Computed values

the reaction Ti(N(CH3)2)(Cp)* → Ti(N(CH3)2)* + (Cp)* on N/Ti-terminated TiN(100) was studied in r2SCAN+rVV10//rev-vdW-DF2 (remark: this method puts whole depositions too far uphill), where its ΔE_r (each adsorbed species calculated separately) equals 2.02 eV. The reaction NH2* + EtOH → OEt* + NH3 (EtOH = ethanol) on amorphous Si₃N₄ film surface with NH₂ and NH site densities of 4.3 and 4.3 nm⁻², respectively (lateral cell area: 1.16 nm²) was studied in rev-vdW-DF2//r2SCAN+rVV10 (remark: not checked against measurements; its edge-sharing tetrahedra may be unusually reactive; one patch of a glass that a learned potential made; the slab has a lower form), where its ΔE, separated reactants → adsorbed products equals -1.15 eV, its overall reaction energy, separated reactants to separated products equals -0.68 eV and its desorption energy E_des of the gas-phase product equals 0.47 eV. Within rev-vdW-DF2, the elementary step WO(C₂H₅)Cl₃* + * → WOCl₃* + C₂H₅* on W(110) (remark: this method puts whole depositions too far uphill) is found to have a ΔE_r (each adsorbed species calculated separately) of -1.01 eV. the formation of C5H5* and SiCl₃* from cyclo[CH(SiCl₃)CHCHCHCH]* on silicon-terminated TiSi(210) (axis convention b < c < a) was studied in optB88-vdW//rev-vdW-DF2 (remark: not checked against measurements), where its ΔE_r (each adsorbed species calculated separately) equals -1.73 eV. The reaction Si-N + CH3OH → Si-OCH3 + H-N of one molecule with one Si-N bond in amorphous silicon nitride with 20 at.% incorporated H (SiN:H, simulated as Si₄₄N₆₂H₂₆) (attack at Si bearing 1 H and 3 N, one 1.74 Å bond chosen as representative, leaving N attached to 3 Si with its other bonds 111° and 126° from it) was studied in PBE0-D3(BJ) on r2SCAN+rVV10 geometries (remark: the same calculation in r2SCAN+rVV10 missed its lab check on reaction energies; the glass is a bond-switching model; the attacked bond doesn't fully break), where its reaction energy ΔE referenced to the isolated molecule and the bare glass, negative if favorable equals 1.97 eV. Within r2SCAN+rVV10, the reaction Mo(C6H6)2 → C12H11Mo* + H* (by C-H scission) at a full inhibitor layer of (dimethylamino)trimethylsilane (bound by SiMe3(NMe2) → SiC5H14N* + ½ H2; 2.0 per nm²) on bare molybdenum(110) (lateral cell area: 1.54 nm²) (remark: not checked against measurements; a structure isn't fully relaxed; the inhibitors move aside, over an unknown barrier) is found to have a ΔE, separated reactants → adsorbed products of -0.87 eV. Within r2SCAN+rVV10//rev-vdW-DF2, *SiBrI₂ → *SiI₂ + *Br on Mo₃Si(110) (Si-terminated) (remark: not checked against measurements) is found to have a ΔE_r (each adsorbed species calculated separately) of 0.16 eV. CH₃CH(CH₂)CH₃ ligand detachment from Rh(CH₃CH(CH₂)CH₃)(PF₃)₂* to give Rh(PF₃)₂* and CH₃CH(CH₂)CH₃* on the Al/Rh termination of RhAl(110) was studied in optB88-vdW//rev-vdW-DF2 (remark: this method puts whole depositions too far uphill), where its ΔE_r (each adsorbed species calculated separately) equals -0.42 eV. the splitting of C₂H₅* into CH₃* and CH₂* on the tetragonal WSi₂(112) surface with silicon as the outermost layer was studied in optB88-vdW//rev-vdW-DF2 (remark: not checked against measurements; the surface itself rearranges), where its ΔE_r (each adsorbed species calculated separately) equals -0.05 eV. The reaction Ru(chd)(CO)3 → Ru(chd)(CO)2* + CO (Ru(chd)(CO)3 = tricarbonyl(1,3-cyclohexadiene)ruthenium) at a full inhibitor layer of trimethoxy(propyl)silane (bound by Si(nPr)(OMe)3 + H* → SiC5H13O2* + CH4O; 2.8 per nm²), less one molecule per cell, on amorphous SiO2 with 4.1 OH per nm² (1.45 nm² cell) was studied in optB88-vdW//r2SCAN+rVV10 (remark: not checked against measurements; one patch of a glass that a learned potential made; the slab has a lower form), where its ΔE, separated reactants → adsorbed products equals 0.54 eV. The reaction MoCl5 → MoCl4* + Cl* at a full inhibitor layer of acetic acid (bound by AcOH + OH* → C2H3O2* + H2O; 5.7 per nm²) on wurtzite CoO(0001) with 5.7 bridging OH per nm² (a model of cobalt's native oxide) (1.40 nm² cell) was studied in r2SCAN+rVV10 (remark: not checked against measurements; a surface atom is drawn up, over an unknown barrier), where its ΔE, separated reactants → adsorbed products equals -1.08 eV. Within HSE06-D3(BJ)//r2SCAN+rVV10, the reaction O-H* + HfCl4 → O-HfCl3* + HCl at a full inhibitor layer of acetylacetone (enol) (bound by Hacac + OH* → C5H7O2* + H2O; 3.0 per nm²) on hydroxylated ZrO₂(1̄11) in the monoclinic phase, with 4.5 bridging OH/nm² (lateral cell area: 1.33 nm²) (remark: not checked against measurements) is found to have an overall reaction energy, separated reactants to separated products of -1.21 eV. Within RPBE//rev-vdW-DF2, CH₃C(CH₃)OH(a) → CH₃C(CH₃)O(a) + H(a) on the Co(0001) facet (remark: not checked against measurements) is found to have a ΔE_r (each adsorbed species calculated separately) of -0.70 eV. The ligand transfer F* + HCOOH → HCOO* + HF, which hands HCOO to a top Ga atom (originally bonded to 3 F and 2 O) on fluorine-passivated β-Ga₂O₃(010) with 11.6 fluorine atoms per nm² (lateral cell area of 1.37 nm²) was studied in r2SCAN+rVV10 (remark: not checked against measurements; the product has a lower form; the surface is metastable, as it has a lower form), where its overall reaction energy, separated reactants to separated products equals -0.68 eV and its desorption energy of the product molecule equals 1.00 eV. COH* → OH* + C* on Al/Ni-terminated NiAl(110) was studied in r2SCAN+rVV10//rev-vdW-DF2 (remark: not checked against measurements), where its ΔE_r (each adsorbed species calculated separately) equals -1.06 eV. the surface reaction TiCl₄* + AlCl₃* → AlCl₄* + TiCl₃* on the Al-terminated γ-TiAl(110) surface was studied in RPBE//rev-vdW-DF2 (remark: this method puts whole depositions too far uphill; may include the slab's own magnetism), where its ΔE_r (each adsorbed species calculated separately) equals 0.68 eV. Within rev-vdW-DF2//r2SCAN+rVV10, the reaction HfCp2Me2 → C12H15Hf* + H* (by C-H scission; HfCp2Me2 = bis(cyclopentadienyl)dimethylhafnium) on bare Cu(111) (0.88 nm² cell) (remark: not checked against measurements) is found to have a reaction energy before product desorption, relative to the separated reactants, with the surface annealed of -0.26 eV. Within r2SCAN+rVV10, the reaction La-O + HF → La-F + H-O of one molecule with one La-O bond in glassy LaAlO₃ (averaged over 3 representative bonds) (remark: this method missed its lab check on reaction energies; a learned potential made the glass; the search is unsure in glasses with a metal; many such bonds gave no path) is found to have a reaction energy ΔE referenced to the isolated molecule and the bare glass, negative if favorable of -1.02 eV. the dissociation step *Al(C₂H₅)₂ → *Al(C₂H₅) + *C₂H₅ on the (110) facet of CoAl terminated by both Al and Co was studied in optB88-vdW//rev-vdW-DF2 (remark: this method puts whole depositions too far uphill), where its ΔE_r (each adsorbed species calculated separately) equals -0.36 eV. the reaction Ru(acac)3* + H* → Ru(acac)2* + Hacac* on Al-terminated RuAl(100) (Hacac: acetylacetone (enol), acac: acetylacetonate) was studied in rev-vdW-DF2 (remark: this method puts whole depositions too far uphill), where its ΔE_r (each adsorbed species calculated separately) equals -4.28 eV. The reaction [C4H9S]* + Hf(NO3)4 → NO3* + [C4H9S]Hf(NO3)3 at a full inhibitor layer of butanethiol (bound by BuSH → C4H9S* + ½ H2; 5.7 per nm²), less one molecule per cell, on bare Ru(0001) (1.57 nm² cell) was studied in rev-vdW-DF2//r2SCAN+rVV10 (remark: not checked against measurements), where its overall reaction energy, separated reactants to separated products equals 1.83 eV. the reaction SiH2N(CH3)2* → SiHN(CH3)2* + H* on Si-terminated C49-TiSi2(021) (axes a < c < b) was studied in r2SCAN+rVV10//rev-vdW-DF2 (remark: not checked against measurements), where its ΔE_r (each adsorbed species calculated separately) equals -0.43 eV. C₂H₂* → 2 CH* on C-precovered Ir(111) (3.9 C/nm²) (simulation cell of 1.03 nm² in the surface plane) was studied in optB88-vdW//rev-vdW-DF2 (remark: not checked against measurements; the search may have missed a lower arrangement of the layer), where its ΔE_r (each adsorbed species calculated separately) equals -0.18 eV. Within HSE06-D3(BJ)//r2SCAN+rVV10 with a CCSD(T) cluster correction, the reaction O-H* + MoCl5 → O-MoCl4* + HCl on (0001) face of 4H-SiC with a single OH on every outermost silicon (lateral cell area: 0.98 nm²) (remark: not checked against measurements; on the hexagonally stacked one of this polytype's two terraces) is found to have a ΔE, separated reactants → adsorbed products of -0.84 eV, an overall reaction energy, separated reactants to separated products of -0.53 eV and a desorption energy E_des of the gas-phase product of 0.30 eV. the reaction Ni(CO)* → Ni* + CO* on Ni-terminated δ-Ni2Si(100) (axes b < a < c) was studied in RPBE//rev-vdW-DF2 (remark: this method puts whole depositions too far uphill), where its ΔE_r (each adsorbed species calculated separately) equals 0.02 eV. The reaction Si-C + NH3 → Si-NH2 + H-C of one molecule with one Si-C bond in a-SiC:H (42 at.% H, Si₄₀C₄₄H₆₀) (averaged over 3 representative bonds) was studied in r2SCAN+rVV10 (remark: this method missed its lab check on reaction energies; the glass is a bond-switching model), where its reaction energy ΔE referenced to the isolated molecule and the bare glass, negative if favorable equals 1.80 eV. Within r2SCAN+rVV10, the etch step ClF3(g) → Cl (on 1 Co and 1 Si) + 3 F (each on 1 Si) (ClF3 breaking its Cl-F bond) on clean CoSi₂(111) surface terminated by a Si-Co-Si trilayer (lateral cell area of 1.10 nm²) (remark: not checked against measurements; other bonds change too) is found to have a reaction energy ΔE_r from the isolated reactants to the product of -12.68 eV. the reaction MoH2(Cp)* → MoH2* + (Cp)* on Si-terminated tetragonal MoSi2(112) was studied in r2SCAN+rVV10//rev-vdW-DF2 (remark: this method puts whole depositions too far uphill; the surface itself rearranges), where its ΔE_r (each adsorbed species calculated separately) equals 0.59 eV. the reaction SiI3OCH(CH2N(CH3)2)(CH3)* → SiI2OCH(CH2N(CH3)2)(CH3)* + I* on Ni/Si-terminated NiSi(111) was studied in optB88-vdW//rev-vdW-DF2 (remark: not checked against measurements), where its ΔE_r (each adsorbed species calculated separately) equals -1.43 eV. Within RPBE//r2SCAN+rVV10, the ligand transfer O* + SF4 → O-SF3* + F*, which hands F to a top Hf atom (originally bonded to 6 O) on clean (1̄11)-oriented slab of monoclinic HfO₂ (lateral cell area of 1.31 nm²) (remark: not checked against measurements) is found to have a reaction energy ΔE_r from the isolated reactants to the product of -0.81 eV and a product energy relative to the isolated reactants, at the most favourable site found of -0.86 eV. The etch step CCl4(g) → CCl3 (on 2 Re) + Cl (on 3 Re), where the CCl3 is held only through its Cl, with no bond from its C to the surface (CCl4 breaking its C-Cl bond) on adsorbate-free Re(0001) (lateral cell area of 1.05 nm²) was studied in RPBE//r2SCAN+rVV10 (remark: not checked against measurements; a far lower form of the product probably exists), where its reaction energy ΔE_r from the isolated reactants to the product equals -0.76 eV. The reaction Si-CH3 + H2 → Si-H + CH4 of one molecule with one Si-CH3 bond in low-k organosilicate glass (SiCOH) with a 2:3 CH3:Si ratio (Si₂₇C₁₈O₄₅H₅₄ supercell) (attack on Si bonded to 3 O and 1 C, cleaving one 1.84 Å bond to C that carries 3 H and 1 Si, at 107°, 112° and 113° to that bond, site chosen for low product energy) was studied in r2SCAN+rVV10 (remark: this method missed its lab check on reaction energies; the glass is a bond-switching model), where its E_products − E_reactants (free molecule and empty glass as reactants, byproduct removed to the gas phase) equals -0.15 eV.